Relaxed structures from a DFT study of MoO2Cl2 adsorbed on Si-terminated tetragonal MoSi2(112) precovered with 4.0 N(CH3)2 per nm²

They can include metastable forms and reference structures, such as a clean host or a free molecule. Learned potentials proposed many of the starting structures, and made any amorphous part.

A slab (C10H30Mo24N5Si60), relaxed in rev-vdW-DF2 with the first 48 atoms held:
129
Lattice="12.8556 0 0 -3.222 9.6417 0 0 0 27.5" pbc="T T F"
Si 3.178 3.18 6
Si 9.606 3.18 6
Si -0.039 6.394 6
Si 6.389 6.394 6
Si 3.172 9.608 6
Si 9.6 9.608 6
Si 5.609 2.397 6.673
Si 12.036 2.397 6.673
Si 2.392 5.611 6.673
Si 8.82 5.611 6.673
Si -0.825 8.825 6.673
Si 5.603 8.825 6.673
Mo 1.581 1.583 7.321
Mo 8.009 1.583 7.321
Mo 4.793 4.797 7.321
Mo 11.22 4.797 7.321
Mo 1.576 8.011 7.321
Mo 8.004 8.011 7.321
Si 3.982 0.769 7.968
Si 10.41 0.769 7.968
Si 0.765 3.983 7.968
Si 7.193 3.983 7.968
Si 3.977 7.197 7.968
Si 10.404 7.197 7.968
Si 3.196 3.199 8.641
Si 9.624 3.199 8.641
Si -0.02 6.413 8.641
Si 6.407 6.413 8.641
Si 3.191 9.627 8.641
Si 9.619 9.627 8.641
Mo 5.597 2.385 9.289
Mo 12.024 2.385 9.289
Mo 2.38 5.599 9.289
Mo 8.808 5.599 9.289
Mo -0.836 8.813 9.289
Mo 5.591 8.813 9.289
Si 1.57 1.571 9.937
Si 7.997 1.571 9.937
Si 4.781 4.785 9.937
Si 11.209 4.785 9.937
Si 1.564 7.999 9.937
Si 7.992 7.999 9.937
Si 4 0.787 10.609
Si 10.428 0.787 10.609
Si 0.784 4.001 10.609
Si 7.212 4.001 10.609
Si 3.995 7.215 10.609
Si 10.423 7.215 10.609
Mo 3.196 3.203 11.249
Mo 9.622 3.198 11.244
Mo 6.398 6.414 11.244
Mo -0.022 6.413 11.256
Mo 3.195 9.62 11.26
Mo 9.618 9.631 11.259
Si 2.4 5.62 11.841
Si 5.623 2.394 11.874
Si 12.041 2.4 11.866
Si 8.83 5.619 11.863
Si -0.819 8.825 11.874
Si 5.615 8.828 11.869
Si 1.569 1.587 12.749
Si 4.797 4.803 12.71
Si 1.558 8.03 12.749
Si 7.995 1.584 12.764
Si 11.203 4.79 12.765
Si 7.978 8 12.781
Mo 4.004 0.8 13.123
Mo 10.438 0.805 13.146
Mo 0.799 4.016 13.147
Mo 7.226 4.02 13.129
Mo 10.417 7.221 13.13
Mo 4.013 7.229 13.159
Si 3.156 3.182 13.817
Si 9.548 3.189 13.823
Si 6.359 6.387 13.831
Si 9.546 9.61 13.843
Si -0.115 6.439 13.851
Si 3.132 9.64 13.853
Si 2.315 5.761 14.277
Si 11.945 2.616 14.487
Si 5.498 2.664 14.483
Si 8.793 5.755 14.486
Si 5.578 8.986 14.491
Si -0.97 9.105 14.484
H 1.122 8.317 16.138
N 5.5 2.602 16.235
N -0.914 2.741 16.227
N 8.812 5.707 16.224
N 5.638 8.768 16.224
N -0.827 9.109 16.229
H 7.496 1.922 16.296
H 0.991 3.628 16.291
H 10.544 6.892 16.34
H 7.66 9.353 16.314
H 7.055 4.553 16.412
H 3.678 8.021 16.435
H 10.022 1.907 16.494
H 3.535 3.301 16.541
H 0.529 0.372 16.602
C 6.571 1.869 16.89
C 4.652 7.978 16.942
C 0.318 8.489 16.871
C 6.933 8.764 16.891
H 6.318 0.797 17.02
C 4.285 2.661 17.029
C 0.131 3.444 16.95
C 7.844 4.996 17.036
C 9.866 6.33 16.999
H 4.947 6.908 17.006
H 7.33 7.736 16.981
C 10.806 2.417 17.072
H 3.833 1.663 17.186
C -1.823 9.619 17.15
H -0.226 4.423 17.332
H 0.052 7.511 17.327
H 10.373 3.333 17.515
H 8.327 4.186 17.614
H 10.459 5.576 17.554
H 9.439 7.026 17.748
H 0.723 9.134 17.674
H 1.813 0.804 17.76
H 0.472 2.849 17.819
H 7.367 5.68 17.766
H 11.11 1.756 17.906
H 6.775 2.294 17.891
H -2.175 8.838 17.85
H 6.848 9.194 17.906
H 4.506 3.1 18.02
H 4.533 8.362 17.972
